Calculated properties

r2SCAN-D4 on a saddle from the learned potential OrbMol-v2 gives the gas-phase oxidative addition MoBr4 + HI → MoHBr4I (remark: not checked against measurements; DFT didn't confirm this saddle) a saddle-point electronic energy on the singlet PES relative to the reactant asymptote of 71.1 kJ/mol and a transition-state electronic energy relative to the separated reactants, triplet path of 118.4 kJ/mol.
ωB97M-V on a saddle from the learned potential OrbMol-v2 predicts that the gas-phase protolysis WCl4I2 + HI → WCl3I3 + HCl (remark: not checked against measurements; DFT didn't confirm this saddle) has a saddle-point electronic energy on the singlet PES relative to the reactant asymptote of 93.3 kJ/mol.
ωB97M-V on a saddle from the learned potential OrbMol-v2 gives the homogeneous gas reaction in which WOCl<sub>4</sub> and Ga(CH<sub>3</sub>)<sub>3</sub> swap ligands to yield WO(CH<sub>3</sub>)Cl<sub>3</sub> and Ga(CH<sub>3</sub>)<sub>2</sub>Cl (remark: not checked against measurements; DFT didn't confirm this saddle) a TS electronic energy relative to the isolated reactants (singlet surface, step 1 of 2) of -19.8 kJ/mol.
ωB97M-V on a saddle from the learned potential OrbMol-v2 predicts that the gas-phase silylation reaction Sb(N(CH<sub>3</sub>)<sub>2</sub>)3 + Si<sub>2</sub>H<sub>6</sub> → Sb(N(CH<sub>3</sub>)<sub>2</sub>)2(SiH<sub>3</sub>) + SiH<sub>3</sub>N(CH<sub>3</sub>)<sub>2</sub> (remark: not checked against measurements; DFT didn't confirm this saddle) has a saddle-point electronic energy on the singlet PES relative to the reactant asymptote of 98.0 kJ/mol.
ωB97M-V on a saddle from the learned potential OrbMol-v2 gives the gas-phase ligand exchange SiCl(CH3)3 + SiCl(CH3)3 → SiCl2(CH3)2 + Si(CH3)4 (remark: not checked against measurements; DFT didn't confirm this saddle) a TS electronic energy relative to the isolated reactants (singlet surface, step 2 of 2) of 209.4 kJ/mol.
ωB97M-V on a saddle from the learned potential OrbMol-v2 gives the gas-phase oxidative addition of SiH<sub>2</sub>Cl<sub>2</sub> to RuH<sub>2</sub>(PF<sub>3</sub>)<sub>3</sub> to form RuH<sub>3</sub>(SiHCl<sub>2</sub>)(PF<sub>3</sub>)<sub>3</sub> (remark: not checked against measurements; DFT didn't confirm this saddle) a TS electronic energy relative to the isolated reactants (singlet surface, step 2 of 2) of -118.1 kJ/mol.
PW6B95-D3(BJ) on a saddle from the learned potential OrbMol-v2 predicts that the homogeneous gas reaction in which Ti(CH<sub>3</sub>)<sub>3</sub>Cl and Al(CH<sub>3</sub>)<sub>3</sub> swap ligands to yield Ti(CH<sub>3</sub>)<sub>4</sub> and Al(CH<sub>3</sub>)<sub>2</sub>Cl (remark: not checked against measurements; DFT didn't confirm this saddle) has a saddle-point electronic energy on the singlet PES relative to the reactant asymptote of -51.1 kJ/mol.
ωB97M-V on a saddle from the learned potential OrbMol-v2 gives the gas-phase silylation reaction ZrF<sub>4</sub> + SiHCl<sub>3</sub> → Zr(SiCl<sub>3</sub>)F<sub>3</sub> + HF (remark: not checked against measurements; DFT didn't confirm this saddle) a TS electronic energy relative to the isolated reactants (singlet surface, step 2 of 2) of 172.2 kJ/mol.